Simulation summary

rev-vdW-DF2 predicts that adsorbed N(CH3)3 on the Al/Ru-terminated (110) surface of RuAl (1.01 nm² cell) (remark: not checked against measurements) has an adsorption energy per adsorbate averaged over the adlayer, 1.0 per square nanometre, negative if bound of -1.11 eV and an adsorption energy per adsorbate averaged over the adlayer, 2.0 per square nanometre, negative if bound of -1.05 eV.
rev-vdW-DF2 gives Mo(321) slab with a MoO3 adsorbate layer (1.11 nm² cell) (remark: not checked against measurements) an adsorption energy per adsorbate averaged over the adlayer, 0.9 per square nanometre, negative if bound of -7.38 eV, an adsorption energy per adsorbate averaged over the adlayer, 3.6 per square nanometre, negative if bound of -7.50 eV, an adsorption energy per adsorbate averaged over the adlayer, 7.2 per square nanometre, negative if bound of -5.71 eV and an adsorption energy per adsorbate averaged over the adlayer, 8.1 per square nanometre, negative if bound of -5.34 eV.
RPBE//rev-vdW-DF2 gives Rh(100) slab with a CH3 adsorbate layer (1.16 nm² cell) (remark: a forced packing, past saturation) an adsorption energy per adsorbate averaged over the adlayer, 11.2 per square nanometre, negative if bound of -0.88 eV.
rev-vdW-DF2 predicts that CH3 adlayer on Al-terminated Ni2Al3(10-11) (1.21 nm² cell) (remark: not checked against measurements; the surface itself rearranges; may be far too high, as forms that rebuild the surface were set aside) has an adsorption energy per adsorbate averaged over the adlayer, 11.6 per square nanometre, negative if bound of -1.77 eV.